At the r²SCAN+SOC level, Ta2NiRuSn2 (I-42d) (remark: The undoped crystal's own electrons and holes change the coefficient by 10 μV/K or more up to 10¹⁹ per cm³ at 600 K and up to 10²⁰ at 900 K, and the second set's often at heavier doping and lower temperature too. Those values, of which some even have their sign reversed, hang on the gap, and on giving electrons and holes the same relaxation time. HSE06 gives these bands a gap of 0.64 eV) shows a thermoelectric power of the undoped crystal parallel to the a axis at room temperature of -65 uV/K, a thermoelectric power of the undoped crystal parallel to the a axis at 600 K of -90 uV/K, a thermoelectric power of the undoped crystal parallel to the a axis at 900 K of -114 uV/K, a Seebeck coefficient Sc of the undoped material at room temperature of 295 uV/K, a Seebeck coefficient Sc of the undoped material at 600 K of 123 uV/K and a Seebeck coefficient Sc of the undoped material at 900 K of 21 uV/K.